Calculations on a neutral Va_Si center in Zr₃FeAl₃Si₂ in P31m, No. 157 (27-atom host supercell) with GGA-PBEsol yield a density of states within about 0.4 eV of the Fermi level of 0.613 states/eV per atom.
With GGA-PBEsol, we obtain for the (112̄0) face of FrKCl₂ in R3̄m, No. 166 (9.3 Å slab) a computed band gap of 4.09 eV.
With r²SCAN, we obtain for a neutral Pt_Ga center (site 3 of 3) in Y₂Pt₃CuGa₄ in P4̄m2, No. 115 (30-atom cell, chemical potentials of the pure elements) a defect formation energy of 0.57 eV.
With PET-OMat-S (machine-learned potential), we obtain for a neutral Cᵢ center in Ca₃Pd₂Au in Cmmm, No. 65 (24-atom cell, chemical potentials of the pure elements) a defect formation energy of 1.86 eV.
With MACE-MPA-0 (machine-learned potential), we obtain for an I_S center in kesterite-type copper zinc tin sulphide (1-in-16 replacement) a substitution energy of 0.80 eV.
With HSE06, we obtain for ordered Ga₀.₂Al₀.₈P₀.₈As₀.₂ in Cm, No. 8 a computed widest gap near the Fermi level of 2.183 eV and a computed gap between filled and empty levels of 2.183 eV.
Calculations on CaV2O5 in Pmmn with LDA+U (remark: not the ground state) yield a computed widest gap near the Fermi level of 1.697 eV and a computed gap between filled and empty levels of 1.697 eV.
With HISS, we obtain for the (110) face of Ti₂TaBi in P4/mmm, No. 123 (9.8 Å slab) a computed band gap of 0.00 eV.
Calculations on BaPt₃ in C2/m, No. 12 with HSE12s yield a density of states within about 0.4 eV of the Fermi level of 0.433 states/eV per atom.
Calculations on the (100) face of VNi in P4/nmm, No. 129 (8.8 Å slab) with HSE06 yield a computed band gap of 0.00 eV.
Calculations on the (101̄0) face of Ca₃RhIn₃Ge₂ in P6̄2m, No. 189 (19.0 Å slab) with HSE06 (remark: doubtful: it includes the strain energy of another functional's geometry) yield a surface energy of 0.94 J/m².
Calculations on the (101̄0) face of AuAlS₂ in R3̄m, No. 166 (10.2 Å slab) with HSE06 (remark: doubtful: the gap is so narrow that the bands may be crossed or inverted) yield a computed band gap of 0.12 eV.
Calculations on Ga substituting for Al in Co2FeAl in Fm-3m (1 in 8) with HSE06 (remark: doubtful: it includes the strain energy of another functional's geometry) yield a substitution energy of 0.61 eV.
With GGA-PBEsol, we obtain for Rh5SiGe2 in Pmc21 a volume of 13.6 Å³ per atom.
Calculations on a Co_Ir center (site 3 of 3) in VCr₄Ir₅ in P4/mmm, No. 123 (dopant: Co, 20%) with vdW-DF-C09 yield a density of states within about 0.4 eV of the Fermi level of 1.090 states/eV per atom.
With GGA-PBEsol, we obtain for LaRuFeSi₂ in I4̄m2, No. 119 an elastic constant C33 of 169.2 GPa, an elastic constant C44 of 79.09 GPa, a Poisson's ratio (Hill average) of 0.262, a longitudinal speed of sound in a polycrystal of 5.720 km/s, a transverse speed of sound in a polycrystal of 3.247 km/s and an elastic Debye temperature of 421.3 K.